Calculations on TiZr2NbN4 (P-6m2) with DFT (LDA) yield a volume per atom of 10.6 A^3/atom.
With DFT-PBEsol, we obtain for zinc-blende beryllium monosulfide (under uniaxial strain of -0.5% in the [110] direction) a bulk modulus K of 99 GPa. Experiment gives unstrained BeS (F-43m) a bulk modulus of 105 GPa.